Simulation summary

Task: estimate the PBEsol result for RbMg4P2Bi [R-3m].
Answer: lowest optical phonon frequency at Γ (imaginary shown as negative) 53.20 cm^-1

Q: What does HSE06 give for MgAgAsO4 [Cmcm]?
A: The calculated density is 5.284 g/cm^3, the mean nearest-neighbor separation is 1.817 Å, the unit-cell edge length a is 5.573 Å, the lattice constant b is 8.959 Å, the c is 6.825 Å and the mean Mg-site bond distance (CN = 6) is 2.181 Å.

Q: What does GW (G0W0@r2SCAN) give for CsRhSe2 [R3m]?
A: The calculated lowest direct bandgap is 1.749 eV.

Task: estimate the r2SCAN result for V2Rh3 [Immm].
Answer: unit-cell edge length a 2.728 Å, lattice constant b 3.558 Å, c 13.95 Å, calculated density 10.07 g/cm^3, mean nearest-neighbor separation 2.580 Å and shortest bond length from V to its first coordination sphere 2.554 Å

Q: What does PBEsol give for ordered Si0.5Ge0.25Sn0.25 [P3m1] (-3% biaxial strain in the (10-10) plane, other dimensions held)?
A: The DOS within ~0.2 eV of E_F is 0.156 states/eV per atom, the Fermi-surface average of v_F is 4.437 10⁵ m/s, the E_strained − E_unstrained is 23.91 meV atom⁻¹ and the average in-plane stress (σ_xx + σ_yy)/2 (tensile > 0) is -5.668 GPa.

Q: What does PBEsol give for Sr4CdHgAs4 [Cm] (remark: doubtful: the gap is so narrow that the bands may be inverted)?
A: The CBM effective mass is 0.07 m₀.

Q: What does r2SCAN give for MgZn4SeTe4 [Imm2] (+2.4% uniaxial strain along [001])?
A: The volume is 28.5 Å³/atom.

Q: What does PBEsol give for chalcostibite copper antimony disulfide [Pnma] (+1.5% uniaxial strain along [100])?
A: The E_strained − E_unstrained is 1.347 meV atom⁻¹ and the σ_uniaxial (tensile > 0) is 1.437 GPa.